First-principles data

Task: estimate the DFT (r2SCAN) result for RuCoIr2Si8 (P2/m) (remark: doubtful: it includes the strain energy of another functional's geometry).
Answer: formation enthalpy -0.4 eV atom⁻¹